| Compound | Space group | Case | Theory | Volume [Å³/atom] |
|---|---|---|---|---|
| Kr | Fm3̄m, no. 225 | at 3 GPa | BEEF-vdW | 38 |